Simulation summary

- WSSe, two-dimensional structure, two layers, parallel, S over a hollow: LAK (remark: doubtful) CBM depth below vacuum 3.2 eV
- ScBiSe2Te, two-dimensional structure: DFT-HSE06 (remark: doubtful) CBM depth below vacuum 3.9 eV
- WTe2, two-dimensional structure, two layers, turned 180°, Te over a hollow: DFT-PBEsol CBM depth below vacuum 3.7 eV
- WS2, sheet, two layers, turned 180°, S over S: PBE+D3(BJ) CBM depth below vacuum 3.8 eV
- ZrSSe, two-dimensional structure, two layers, turned 180°, S over Se: HSE06@PBE (remark: doubtful) CBM depth below vacuum 4.9 eV
- SnSe2, sheet, two layers, parallel, Se over a deeper Se: DFT-r2SCAN CBM depth below vacuum 5.3 eV
- SnSSe, two-dimensional structure, two layers, turned 180°, Se over Se: PBE+D3(BJ) (remark: doubtful) CBM depth below vacuum 5.5 eV
- GeBiSbTe4, sheet, two layers, turned 180°, Te over Ge: DFT-HSE06 (remark: doubtful: the step to a band edge, which was taken from another method's bands, may not hold here) CBM depth below vacuum 5.3 eV
- MoSSe, two-dimensional structure, two layers, turned 180°, Se over S: DFT-PBE (remark: doubtful) CBM depth below vacuum 5.0 eV
- InTe, sheet, two layers, turned 180°, Te over a hollow: PBE+D3(BJ) CBM depth below vacuum 4.0 eV
- GeSe2, two-dimensional structure, two layers, turned 180°, Se over a deeper Se: r2SCAN+D3(BJ) CBM depth below vacuum 5.8 eV
- HfSe2, two-dimensional structure, two layers, parallel, Se over Hf: PBE0@PBE CBM depth below vacuum 4.5 eV